First-principles data

amorphous InGaZnO4, reaction Ga-O + HF → Ga-F + H-O of one molecule with one Ga-O bond, at one 1.84 Å bond picked for a low transition state, with the attacked Ga bonded to 4 O, and the leaving O to 3 Ga at angles of 114° and 152° to the bond by r2SCAN+rVV10 (remark: a learned potential made the glass; other bonds change too; the molecule falls apart with no barrier; the attacked bond doesn't fully break) => ZPE correction to the reaction energy (from the gas-phase molecule and pristine glass) 0.10 eV
substrate-free Hf0.5Zr0.5O2 film 6 cation layers thick, cut parallel to the (010) plane of the monoclinic P21/c crystal, Hf and Zr in alternate planes, at +1.5% biaxial strain, bare by r2SCAN+rVV10 (remark: the same calculation in HSE06 missed its lab check; the k-mesh can miss a band edge) => mean bulk-based ionization potential (IP) of the top and bottom surfaces 8.11 eV
isolated Mn⁰–Zr⁰ atom pair, lowest electronic state found, head-on collision, by centre-of-mass energy by scalar-relativistic r2SCAN (remark: not checked against measurements; r2SCAN's free Zr atom has a configuration that isn't the lowest in CCSD(T)) => minimum internuclear distance at a collision energy of 1 eV 1.600 angstrom, minimum internuclear distance at a collision energy of 3 eV 1.514 angstrom, minimum internuclear distance at a collision energy of 10 eV 1.376 angstrom, minimum internuclear distance at a collision energy of 30 eV 1.209 angstrom, minimum internuclear distance at a collision energy of 100 eV 0.993 angstrom
Ti(NMe2)4 adsorbed on Si(111), with one CH3 on each top Si atom, coverage 0.87 per nm², intact by ωB97M-V//r2SCAN+rVV10 (remark: not checked against measurements) => ΔE_ads (negative means binding) -0.62 eV
monoclinic HfO2, missing oxygen atom, on the O site with 3 Hf neighbours at a mean 2.08 Å, net spin 0 μB at charge +2 and 1 μB at charge +1 by HSE06 => mass-weighted displacement ΔQ between charge states +2 and +1 3.67 amu^½ Å, max. atomic displacement, +2/+1 0.22 angstrom
Ga2S3 monolayer in the α-In2Se3 structural family, at +2% biaxial strain, in a form that is polar, but stacked as AbBaC, on the polar form's lattice by PBEsol (remark: not checked against measurements) => energy relative to the polar form 4.68 meV per 5-atom cell
MnP-type ZrTe in Pnma, orthorhombic, r2SCAN structure, axes b < c < a by r2SCAN + Boltzmann transport with a constant mean free path (remark: this method missed its lab check) => 1/(e·abs(mean RH)) at 295 K 0.543 ×10²² cm⁻³, Hall mobility at 295 K normalized to a 1 nm mean free path 2.77 cm² V⁻¹ s⁻¹
a free-standing (0001) film of 4 cation layers cut from layered hexagonal (P63/mmc) ZnO, indexed on a 3.4 × 3.4 × 4.4 Å cell, bare by one-shot HSE06 on r2SCAN+rVV10 orbitals and geometries (remark: not checked against measurements) => surface energy γ (mean of both faces) 0.4 J/m², energy above the bulk wurtzite phase (P63mc) 249.1 meV per cation, energy of the crystal that it was cut from relative to the bulk wurtzite (P63mc) phase 130.2 meV per cation
rock salt MgO, missing magnesium atom, in its lowest form at each charge by HSEsol (remark: the supercell may bias an open shell's anisotropy; not checked against measurements) => P_min (q = 0), lowest principal value of the elastic dipole tensor Pij (P > 0 for expansion) -0.2 eV, middle principal value of the elastic dipole tensor Pij at q = 0 (positive = expands the crystal) 3.1 eV, largest principal value of the elastic dipole tensor in charge state 0 (positive for lattice expansion) 3.1 eV
amorphous HfO2 film on amorphous Al2O3, O atom (bonded to 3 Hf at 2.04 to 2.36 Å; 4.7 Å from the defect's centre; 3.3 Å into the amorphous HfO2 from the interface) at an O vacancy (charge 0; 4.1 Å into the amorphous HfO2 from the interface) in a stack by PBEsol ΔSCF on HSE06 geometries (remark: atoms' shifts narrowly missed their lab check; one small model of the interface) => XPS binding-energy shift of O 1s from the same atom's defect-free value -0.06 eV, O 1s core-level shift in the initial-state approximation, with respect to the same atom in the absence of the defect -0.01 eV, contribution of final-state screening to the oxygen 1s XPS shift compared with the same atom without the defect -0.05 eV
clean (111) surface of aluminum, Zn atom (in C2H5Zn; bonded to C, and to 3 Al of the surface) of reacted ZnEt2 (split into C2H5Zn (on Al) and C2H5 (on Al)), coverage 0.91 per nm² by PBEsol ΔSCF on r2SCAN+rVV10 geometries (remark: its lab check passed, but had no case like this; its calibration, in a metal, may not carry over; other products may be lower) => Zn 2p3/2 XPS peak position on a Fermi-referenced binding-energy scale calibrated with one measured line 1021.42 eV
Si-Si bond breaking by a pair of HF molecules in water for silicon modeled as a Si(SiH3)F2-SiH3 cluster, 3 further explicit waters, etchant at 1 mol/L, its parts already together, an alternative to the lowest path found, associative path by ωB97M-V/SMD//B3LYP-D4 (remark: this method missed its lab check; the vibrations don't confirm a saddle) => Gibbs free energy of activation ΔG‡ at 25 °C for the greatest climb from the reactants or any previously reached minimum 89.7 kJ/mol